DFT results

Compound & System & Functional & Remark & Result \\
\hline
(101)-oriented α-cristobalite SiO2 with a single-silanol surface concentration of 4.9 × 10¹⁴ cm⁻² & C atom (in a molecule with no bond to the surface; bonded to 3 H and N; one of 8 alike) of intact adsorbed Sn(NMe2)4, surface coverage 0.61 nm⁻² & HSE06 ΔSCF on r2SCAN+rVV10 geometries & its lab check passed, but had no case like this & core-level C 1s binding energy (from the vacuum level of the adsorbate-free surface, calibrated to one measured line) 291.71 eV \\
4H-SiC(0001) with a monolayer of OH (one on each top Si site) & C atom (in C8H25HfN4; bonded to 3 H and N; one of 8 alike) of reacted Hf(NMe2)4 (turned into C8H25HfN4 (with H from the slab, on O)), surface coverage 1.02 nm⁻² & r2SCAN ΔSCF on r2SCAN+rVV10 geometries & its lab check passed, but had no case like this; an idealized termination; other products may be lower & core-level C 1s binding energy (from the vacuum level of the adsorbate-free surface, calibrated to one measured line) 290.49 eV; core-level C 1s binding-energy shift (relative to the substrate's own line) 2.84 eV; initial-state part of the C 1s shift (relative to the substrate's own line) 1.11 eV; final-state (screening) part of the C 1s shift (relative to the substrate's own line) 1.73 eV \\
clean Cu(111) & C atom (bonded to H, 2 C and Hf; one of 10 alike) of intact adsorbed HfCp2Cl2, surface coverage 1.14 nm⁻² & RPBE ΔSCF on r2SCAN+rVV10 geometries & its lab check passed, but had no case like this & core-level C 1s binding energy (from the Fermi level, calibrated to one measured line) 284.82 eV \\
bare W(110) & C atom (bonded to 3 H and N; one of 8 alike) of intact adsorbed Hf(NMe2)4, coverage 0.88 per nm² & RPBE ΔSCF on r2SCAN+rVV10 geometries & its lab check passed, but had no case like this; at best metastable, as a reacted form is lower; the hole is probably overscreened in this small cell; a charge-transfer final state, so the main line may lie higher & core-level C 1s binding energy (from the Fermi level, calibrated to one measured line) 286.40 eV \\
Ru(0001), with a full layer of H in fcc hollows & C atom (in C11H24HfN3, which has no bond to the surface; bonded to 3 H and N; 3.9 Å above the adsorbate-free surface's top heavy atom) of reacted HfCp(NMe2)3 (turned into C11H24HfN3 (with H from the slab, with no bond to the surface)), coverage 0.99 per nm² & r2SCAN ΔSCF on r2SCAN+rVV10 geometries & its lab check passed, but had no case like this; other products may be lower; the hole is probably overscreened in this small cell; a charge-transfer final state, so the main line may lie higher & core-level C 1s binding energy (from the Fermi level, calibrated to one measured line) 286.44 eV \\
Ir(111) with a quarter monolayer of O adsorbed at fcc hollows in a (2×2) pattern & C atom (bonded to 3 H and S) of intact adsorbed MeSH, surface coverage 0.98 nm⁻² & r2SCAN ΔSCF on r2SCAN+rVV10 geometries & its lab check passed, but had no case like this & core-level C 1s binding energy (from the Fermi level, calibrated to one measured line) 284.75 eV \\
hydroxylated m-HfO2(-111) slab with 2.3 singly coordinated and 2.3 bridge-bonded OH groups per nm² of surface & C atom (in C13H17Hf; bonded to 3 H and Hf) of the adsorbed product of the step O-H* + Hf(MeCp)2Me(OMe) → O-Hf(MeCp)2Me* + MeOH, surface coverage 0.76 nm⁻² & HSE06 ΔSCF on r2SCAN+rVV10 geometries & its lab check passed, but had no case like this; the product may have lower forms & core-level C 1s binding energy (from the vacuum level of the adsorbate-free surface, calibrated to one measured line) 288.11 eV \\
Si3N4(0001) (β phase, NH2: 6.0 nm⁻², NH: 6.0 nm⁻²) & C atom (in C13H17HfO; bonded to 3 H and O) of the adsorbed product of the step N-H* + Hf(MeCp)2Me(OMe) → N-Hf(MeCp)2(OMe)* + CH4, surface coverage 0.67 nm⁻² & HSE06 ΔSCF on r2SCAN+rVV10 geometries & its lab check passed, but had no case like this; the product may have lower forms & core-level C 1s binding energy (from the vacuum level of the adsorbate-free surface, calibrated to one measured line) 290.84 eV \\
clean C54 TiSi2(001) surface & C atom (bonded to 3 H and N; one of 6 alike) of intact adsorbed HfCp(NMe2)3, surface coverage 0.64 nm⁻² & PBEsol ΔSCF on r2SCAN+rVV10 geometries & its lab check passed, but had no case like this; the thin slab distorts; the surface is metastable, as it has a lower form; partly dissociated, with a bond stretched by over 18%; the hole is probably overscreened in this small cell; a charge-transfer final state, so the main line may lie higher & core-level C 1s binding energy (from the Fermi level, calibrated to one measured line) 285.98 eV \\
adsorbate-free Ge(100) with buckled Ge-Ge dimers in a p(2×2) arrangement & C atom (in C2H6Ga; bonded to 3 H and Ga; one of 2 alike) of reacted GaMe3 (split into C2H6Ga (on Ge) and CH3 (on Ge)), surface coverage 0.78 nm⁻² & HSE06 ΔSCF on r2SCAN+rVV10 geometries & its lab check passed, but had no case like this; other products may be lower & core-level C 1s binding energy (from the vacuum level of the adsorbate-free surface, calibrated to one measured line) 288.66 eV \\
gaseous acetaldehyde (MeCHO) & C atom (bonded to 3 H and C), isolated molecule & HSE06 ΔSCF on r2SCAN+rVV10 geometries & - & core-level C 1s binding energy (from the vacuum level, calibrated to one measured line) 291.50 eV; core-level C 1s binding-energy shift (relative to C bonded to 4 H in gaseous CH4) 0.66 eV \\
gaseous tetrakis(ethylmethylamido)titanium (Ti(NEtMe)4) & C atom (bonded to 3 H and C; one of 4 alike), isolated gas-phase molecule & RPBE ΔSCF on r2SCAN+rVV10 geometries & - & core-level C 1s binding energy (from the vacuum level, calibrated to one measured line) 289.93 eV; core-level C 1s binding-energy shift (relative to C bonded to 4 H in gaseous CH4) -0.91 eV \\
bare NiAl(110) & C atom (bonded to H and 2 C; one of 3 alike) of intact adsorbed pyridine, coverage 1.08 per nm² & PBEsol ΔSCF on r2SCAN+rVV10 geometries & its lab check passed, but had no case like this; a charge-transfer final state, so the main line may lie higher & core-level C 1s binding energy (from the Fermi level, calibrated to one measured line) 285.10 eV \\
AlN(0001) slab with a mixed top termination of 75% Al–NH2 and 25% Al–NH3 & C atom (in C5HF6O2, which has no bond to the surface; bonded to H and 2 C) of reacted hexafluoroacetylacetone (enol) (split into C5HF6O2 (with no bond to the surface) and H (on N)), surface coverage 1.00 nm⁻² & r2SCAN ΔSCF on r2SCAN+rVV10 geometries & its lab check passed, but had no case like this; the slab has an unscreened polarization field; the slab's own field lowers the top's lines by roughly 0.55 eV against the substrate's; other products may be lower & core-level C 1s binding energy (from the vacuum level of the adsorbate-free surface, calibrated to one measured line) 288.12 eV \\
(0001)-oriented wurtzite-phase ZnO, surface-hydroxylated to 5.6 bridging OH groups/nm² & C atom (in C2H5O3Zn; bonded to 3 H and C) of the adsorbed product of the step O-ZnEt* + O3 → O-Zn(OOOEt)* (earlier: ZnEt2 binds at O-H and loses Et as C2H6), surface coverage 0.92 nm⁻² & HSE06 ΔSCF on r2SCAN+rVV10 geometries & its lab check passed, but had no case like this; the slab has an unscreened polarization field; the slab's own field lowers the top's lines by roughly 0.2 eV against the substrate's; the product may have lower forms & core-level C 1s binding energy (from the vacuum level of the adsorbate-free surface, calibrated to one measured line) 288.57 eV \\
Si0.5Ge0.5(100) slab with one Si-bound OH and one Ge-bound H per dimer, alternating between the two sides of the row & C atom (in C5H8O2; bonded to H and 2 C) of reacted acetylacetone (enol) (inserted into a surface Ge-Si bond), surface coverage 0.82 nm⁻² & r2SCAN ΔSCF on r2SCAN+rVV10 geometries & one random arrangement of the alloy; other products may be lower & core-level C 1s binding energy (from the vacuum level of the adsorbate-free surface, calibrated to one measured line) 288.53 eV \\
amorphous Al2O3 surface with OH at an areal density of 7.2 nm⁻² & C atom (bonded to 2 O and C) of intact adsorbed acetic acid, surface coverage 0.90 nm⁻² & PBEsol ΔSCF on r2SCAN+rVV10 geometries & one small patch, and a learned potential made the glass; the surface is metastable, as it has a lower form; less sure, as electrons probably drifted into a level that the hole pulls down & core-level C 1s binding energy (from the vacuum level of the adsorbate-free surface, calibrated to one measured line) 294.91 eV \\
(110) surface of molybdenum with a 2×1 superstructure of oxygen in threefold hollows at half-monolayer coverage & C atom (in C5HF6O2; bonded to 3 F and C; one of 2 alike) of reacted hexafluoroacetylacetone (enol) (split into C5HF6O2 (on Mo) and H (on O)), surface coverage 0.89 nm⁻² & r2SCAN ΔSCF on r2SCAN+rVV10 geometries & its lab check passed, but had no case like this; other products may be lower & core-level C 1s binding energy (from the Fermi level, calibrated to one measured line) 291.19 eV \\
hydrogen-passivated Si(100)-2×1 surface with a single H on every dimer atom & C atom (in C3H8N; bonded to 3 H and C) of the adsorbed product of the step Si-H* + Hf(NEtMe)4 → Si-NEtMe* + HfH(NEtMe)3, surface coverage 0.85 nm⁻² & HSE06 ΔSCF on r2SCAN+rVV10 geometries & the product may have lower forms & core-level C 1s binding energy (from the vacuum level of the adsorbate-free surface, calibrated to one measured line) 289.48 eV \\
clean TiN(100) & C atom (bonded to 3 F and C) of intact adsorbed CF3COOH, surface coverage 0.86 nm⁻² & RPBE ΔSCF on r2SCAN+rVV10 geometries & its lab check passed, but had no case like this; at best metastable, as a reacted form is lower & core-level C 1s binding energy (from the Fermi level, calibrated to one measured line) 292.35 eV \\
bare RuAl(110) & C atom (in C4H9S; bonded to 3 H and C) of reacted BuSH (split into C4H9S (on Ru) and H (on Ru)), coverage 1.00 per nm² & r2SCAN ΔSCF on r2SCAN+rVV10 geometries & its lab check passed, but had no case like this; other products may be lower & core-level C 1s binding energy (from the Fermi level, calibrated to one measured line) 284.65 eV \\
bare CoSi2(111) slab whose topmost trilayer is Si–Co–Si & C atom (in CHO; bonded to H and O, and to Co of the surface) of reacted HCOOH (split into OH (on Si) and CHO (on Co and Si)), surface coverage 0.91 nm⁻² & RPBE ΔSCF on r2SCAN+rVV10 geometries & its lab check passed, but had no case like this; other products may be lower & core-level C 1s binding energy (from the Fermi level, calibrated to one measured line) 284.81 eV \\
gaseous tris(acetylacetonato)gallium (Ga(acac)3) & C atom (bonded to H and 2 C; one of 3 alike), isolated molecule & RPBE ΔSCF on r2SCAN+rVV10 geometries & its lab check passed, but lacked some of these elements & core-level C 1s binding energy (from the vacuum level, calibrated to one measured line) 289.28 eV; core-level C 1s binding-energy shift (relative to C bonded to 4 H in gaseous CH4) -1.56 eV \\
bare (010) surface of NiSi (space group Pnma, b < a and b < c) & C atom (in C2H6ClSi; bonded to 3 H and Si; one of 2 alike) of reacted SiMe2Cl2 (split into C2H6ClSi (on Ni and Si) and Cl (on Si)), surface coverage 0.89 nm⁻² & PBEsol ΔSCF on r2SCAN+rVV10 geometries & its lab check passed, but had no case like this; the thin slab distorts; the surface is metastable, as it has a lower form; other products may be lower & core-level C 1s binding energy (from the Fermi level, calibrated to one measured line) 284.13 eV \\